Simulation summary

HSE06 with spin-orbit coupling where it matters, at 300 K predicts that Ga$_2$Si$_2$O$_7$ in C2/c (carriers: electrons) has a HSE06 electron DOS mass of 0.41 m₀. r2SCAN+rVV10 gives Zr$_2$Se$_3$ in Fddd a magnetization M of 0.00 μB/atom. PBEsol gives Sc5Zr5N4 in P-3m1 a cell volume per atom of 16.1 Å3/atom. r2SCAN+D4 predicts that LiH2AsO4 in C2/c has a mass density of 3.69 g/cm3 and an E$_{hull}$ (compound itself excluded from the hull) of 3 meV/atom. r2SCAN+rVV10 gives Ba9(AsO5)(AsO4)5 in P1 a hole self-trapping energy of 1.51 eV and a separation between the STH level and the top of the valence band of 3.04 eV. HSE06 predicts that In3AlO6 in Ia-3 has a ΔH$_f$ of -1.94 eV per atom. r2SCAN gives LaSb$_3$O$_6$(PO$_4$)$_2$ in R-3m a clamped-ion permittivity ε$_∞$ computed with the r2SCAN functional of 3.06. r2SCAN+rVV10 gives Sr$_{16}$Ge$_3$As$_2$Te$_7$(001) surface in P1 a γ$_{surf}$ of 0.67 J m⁻². r2SCAN gives Li$_2$MgHf$_2$N$_4$ in R-3m a calculated E$_{gap}$ of 1.92 eV. r2SCAN+rVV10 predicts that Na$_6$Bi$_2$O(0001) surface in R-3 has a γ$_{surf}$ of 0.38 J m⁻². PBEsol gives Zr$_2$Hg$_3$ in I4/mmm a magnetization M of 0.00 μB/atom. r2SCAN+rVV10 predicts that TiNb$_2$S$_6$ in P-3m1 has a cell volume per atom of 19.4 Å3/atom. r2SCAN+U+rVV10 gives Bi$_2$CuO$_4$ in P4/ncc a ΔH$_f$ of -1.25 eV per atom. r2SCAN+U predicts that α-AgVO$_3$ in C2/c has a calculated lowest direct bandgap of 2.23 eV. r2SCAN predicts that Ti$_3$W$_2$PtB$_8$ in Pmmm has a cell volume per atom of 9.6 Å3/atom. r2SCAN predicts that Sc$_3$Ti$_{13}$C$_8$ in P-3m1 has a bulk modulus K of 134 GPa. r2SCAN+rVV10 gives Sc$_2$CuS in Cmcm a modulus of rigidity of 52 GPa and an E-modulus of 132 GPa. r2SCAN+rVV10 predicts that RhBi$_4$(111) surface in Fddd has a γ$_{surf}$ of 0.34 J m⁻². derived from HSE06, and from the study of self-trapping (r2SCAN, with the carrier's self-interaction removed), with any spin-orbit correction predicts that ordered CsIn$_{0.5}$Al$_{0.5}$F$_3$ in Fm-3m has a calculated bandgap with any SOC correction, minus the depth of the hole polaron level of 1.49 eV. HSE06 gives WSiO5 in C2/c a minimum vertical separation between the two lowest conduction bands near the CBM (HSE06, up to 5 eV) of 0.31 eV. PBEsol predicts that YZr$_2$O$_5$Cl in P2$_1$/c has a mass density of 5.33 g/cm3 and an E$_{hull}$ (compound itself excluded from the hull) of 28 meV/atom. r2SCAN predicts that Cr$_2$GeO$_6$(110) surface in P4$_2$/mnm has a γ$_{surf}$ of 1.02 J m⁻². RPBE gives Lu$_6$Y$_6$Ni$_2$CuGa$_3$Ge$_6$(001) surface in P2$_1$/m an E$_{ad}$ of N using RPBE of -0.95 eV. DD-r2SCANH with spin-orbit coupling gives Li$_3$LuO$_3$ in P2$_1$/m a calculated E$_{gap}$ of 7.85 eV.